First-principles data

r2SCAN run on orthorhombic PdPtSn₈ (C222, no. 21) finished: energy of mixing from PtSn4 and PdSn4 in the Ccce structure = 2.167 meV/atom